[vdW-DF] ZrNi3S3 (space group R-3): DOS within ~0.4 eV of E_F = 0.750 states/eV per atom, spin polarisation in the vicinity of the Fermi level = -10.13 %, largest local magnetic moment (spin contribution) = 0.237 μ_B
[optPBE-vdW] ScPdAuCu (space group I-4m2), Ag substituting for Pd, 1 in 8: DOS within ~0.4 eV of E_F = 0.406 states/eV per atom
[HSE] monoclinic In2SnBi2 (space group C2/m) (remark: doubtful): DOS within ~0.4 eV of E_F = 0.357 states/eV per atom
[r2SCAN+SOC] hexagonal Pt5Al (space group P-62m): DOS within ~0.4 eV of E_F = 0.852 states/eV per atom
[HSE06+D3(BJ)] monoclinic Pt5PdTe12 (space group C2/m), neutral Te monovacancy (site 3 of 4), 36-atom simulation cell: DOS within ~0.4 eV of E_F = 0.293 states/eV per atom
[MGGAC] Hf3TiW4As8 (space group Cm): DOS within ~0.4 eV of E_F = 0.359 states/eV per atom
[SOGGA] triclinic WSe6ICl6 (space group P-1), S at the Se position (site 3 of 3), on 1 of 12 sublattice sites: DOS within ~0.4 eV of E_F = 0.555 states/eV per atom
[LDA] triclinic Mg4Pd5Au4 (space group P-1), In at the Pd position (next to 3 Au, 5 Mg and 4 Pd), on 1 of 10 sublattice sites: DOS within ~0.4 eV of E_F = 0.320 states/eV per atom
[GGA-PBEsol] MgCuP (space group P63/mmc): DOS within ~0.4 eV of E_F = 0.125 states/eV per atom, G_VRH = 30.91 GPa, Young's modulus (Voigt–Reuss–Hill average) = 83.28 GPa, elastic stiffness constant C11 = 200.0 GPa, elastic stiffness constant C12 = 110.9 GPa, elastic stiffness constant C13 = 44.13 GPa
[LDA] PdZrWSe6, neutral Se monovacancy (site 2 of 6) in a sheet, 27-atom simulation cell: DOS within ~0.4 eV of E_F = 0.270 states/eV per atom
[HSE] cubic IrSn2 (space group Fm-3m), Pt at the Sn position, on 1 of 16 sublattice sites: DOS within ~0.4 eV of E_F = 0.377 states/eV per atom
[r²SCAN] tetragonal CrIr2Rh (space group I4/mmm): DOS within ~0.4 eV of E_F = 0.966 states/eV per atom, spin polarisation in the vicinity of the Fermi level = 9.37 %, largest local magnetic moment (spin contribution) = 2.177 μ_B